Computed values

With ωB97M-V/C-PCM//B3LYP-D4, we obtain for the aqueous cleavage of the Ge-Ge bond of GeH(GeH3)2-GeH3 (a cluster model of germanium) by water (3 further explicit waters, in pure water, direct path with no adduct) (remark: this method missed its lab check; rough, as its top isn't a saddle; ωB97M-V's barriers for Ge and SiGe are far above those from measured etch rates) a ΔG‡(25 °C, largest rise from reactants or any earlier minimum) of 208.5 kJ mol⁻¹ and a decadic logarithm of the Eyring–Polanyi rate per bond in s⁻¹ at 25 °C in neat water of -23.7.

With DLPNO-CCSD(T)/CBS//B3LYP-D4 plus ωB97M-V/SMD solvation, we obtain for the aqueous-phase attack of the HF2⁻ ion that cleaves the Si–N bond of SiF3-NHSiH3 (a cluster representing silicon nitride) (no further explicit waters, etchant at 1 mol/L, associative path) (remark: this method missed its lab check; with so few waters the separated reactants lie too high, so the etchant seems too reactive; ωB97M-V's Si-N barriers are far below those from measured etch rates) a ΔG‡(25 °C, largest rise from reactants or any earlier minimum) of 45.7 kJ mol⁻¹ and a base-10 logarithm of the per-bond Eyring rate in s⁻¹ at 25 °C and an etchant concentration of 1 mol L⁻¹ of 4.8.